Simulation summary

Sr2HfMnO6 [P4/mmm], uniaxially strained by +1.5% along [100] | GGA-PBEsol (remark: not the ground state) | calculated band gap 0.00 eV
GaAlNAs [Pmm2], -0.75% uniaxial strain along [100] | GGA-PBE | calculated band gap 0.00 eV
InGaSb2N4 [Pm] | r²SCAN | calculated band gap 0.00 eV
8H-ZnS, biaxially strained by +1.6% in the (0001) plane | DFT-LDA | calculated band gap 2.03 eV; vs experiment: unstrained ZnS (8H, P63mc): band gap = 3.83 eV